Calculated properties

amorphous phase of In-Ga-Zn-O with 1:3:2 cation stoichiometry, Ga atom (neighbours O at 1.82, 1.85, 1.86 and 1.92 Å; nearest metal In at 3.01 Å; 4.53 Å from the defect) at an O vacancy (charge +1; the missing O was bonded to 2 In, 1 Ga and 1 Zn; nearest metals In at 2.0 Å, In at 2.0 Å, Ga at 2.2 Å, Zn at 2.5 Å and Zn at 3.6 Å) by r2SCAN (remark: a learned potential made the glass; this form is never the stable one in HSE06) -> spin-up minus spin-down s-electron count in the atomic PAW sphere 0.008 electrons, p-electron spin moment of the atom within its PAW sphere 0.008 electrons, l = 2 spin population in the atom's PAW augmentation sphere 0.001 electrons
gas-phase DEA channel BCl(NH2) + e⁻ → BCl + NH2⁻ by ωB97M-V//ωB97X-D3(BJ) (remark: not checked against measurements) -> E_th (thermochemical, 0 K) 3.31 eV
loss of F⁻ from gaseous MoO2F2⁻ to give MoO2F by ωB97M-V//ωB97X-D3(BJ) (remark: not checked against measurements) -> D(0 K) 4.41 eV
TaSi2(10-12)-Si surface carrying an atomic F adlayer, slab cell with a surface area of 1.53 nm² by optB88-vdW//rev-vdW-DF2 (remark: not checked against measurements; the surface itself rearranges; at best metastable in rev-vdW-DF2; may be far too high, as forms that rebuild the surface were set aside) -> integral formation energy per adsorbate at 21.0 nm⁻², referred to gaseous F2 -3.83 eV